Computed values

Task: estimate the r2SCAN+rVV10 result for the etch step (*O)3Si(SH) + H2O(g) → (*O)2Si(OH)(SH) + *OH (H2O breaking the Si-O back bond) on α-cristobalite SiO2(101) with 4.9 single silanols per nm² (1.63 nm² cell).
Answer: length of the new Si-O bond in the product 1.63 Å and length of the new O-H bond in the product 0.98 Å